At the ωB97X-D3(BJ) level, the gas-phase silylation AlF3 + Si2Cl6 → Al(SiCl3)F2 + SiCl3F shows a distance between the Al and F atoms of the reacting bond in the first reactant of 1.64 Å, a first-reactant Mayer bond order for the Al–F bond that undergoes reaction of 1.15, a Hirshfeld charge of Al in the first reactant of 0.86 e, a second-reactant Si-Si bond length for the bond that reacts of 2.31 Å, a Mayer bond order (MBO) of the second reactant's reacting Si–Si bond of 0.90 and a q(Si) (Hirshfeld, reacting atom of reactant 2) of 0.24 e.

According to ωB97X-D3(BJ), the product complex for the gas-phase ligand-exchange reaction Rh(CH3)F5 + Al(CH3)3 → Rh(CH3)2F4 + Al(CH3)2F (quartet state) has a d(Al–F) for the bond formed by the reaction of 1.67 Å and a Mayer bond order for the aluminum–fluorine bond established in the course of the reaction of 1.05.